{"formula": "TaCoGe", "sg": "P4/nmm", "case": "-0.75% uniaxial strain along [001]", "xc": "SevenNet-l3i5 (machine-learned potential)", "remark": "without LO-TO splitting", "highest zone-center phonon [cm-1]": 289}
{"formula": "InAlPAs", "sg": "Pmm2", "case": "[001] axis strained uniaxially by -0.75%", "xc": "r²SCAN", "remark": "without LO-TO splitting", "highest zone-center phonon [cm-1]": 412}
{"formula": "GeSbTe3", "sg": "R-3", "xc": "r2SCAN+D3(BJ)", "remark": "without LO-TO splitting", "highest zone-center phonon [cm-1]": 290}
{"formula": "KMgCuS2", "sg": "P2/c", "case": "applied [001]–[010] shear of +4.5%", "xc": "GGA-PBEsol", "remark": "without LO-TO splitting", "highest zone-center phonon [cm-1]": 420}
{"formula": "TaPt2", "sg": "Immm", "xc": "HSE", "remark": "without LO-TO splitting", "highest zone-center phonon [cm-1]": 175}
{"formula": "Mg2SrBr6", "sg": "P-62m", "xc": "r²SCAN", "remark": "without LO-TO splitting", "highest zone-center phonon [cm-1]": 241}
{"formula": "TaVRu2", "sg": "P4/mmm", "case": "on the lattice of ZrVRu2", "xc": "HSE12s", "remark": "without LO-TO splitting", "highest zone-center phonon [cm-1]": 240}
{"formula": "Ga3AlAs2Sb2", "sg": "Pmm2", "xc": "r²SCAN", "remark": "without LO-TO splitting", "highest zone-center phonon [cm-1]": 355}